Simulation summary

GeSc2Te4 (I-4m2) by PBE0 → calculated bandgap 1.35 eV